HSE06 run on Cs2InF5 (P4/mmm, no. 123) (remark: doubtful) finished: orientationally averaged effective hole mass (harmonic average) = 6.183 m₀
SCAN+rVV10 run on half-Heusler TiPtGe (F-43m), +3.6% shear strain between [001] and [110] finished: orientationally averaged effective hole mass (harmonic average) = 0.597 m₀, ΔE vs. the undeformed cell = 5.905 meV per atom, tangential stress = 3.357 GPa
PBEsol run on Lu2Cu2SrPbS6 (Amm2, no. 38), +1.5% uniaxial strain along [100] finished: orientationally averaged effective hole mass (harmonic average) = 1.193 m₀, ΔE vs. the undeformed cell = 1.488 meV per atom, uniaxial stress (tension positive) = 1.550 GPa
HSE06 run on Mg3MoN4 (Pmn21, no. 31), -0.75% biaxial strain in the (010) plane (remark: doubtful) finished: orientationally averaged effective hole mass (harmonic average) = 1.559 m₀